At the PBE+D3(BJ) level, SnGeSeS3 (space group Pm) shows a formation energy referenced to the P2/m phases of SnGeSe4 and SnGeS4 of 3.736 meV per atom.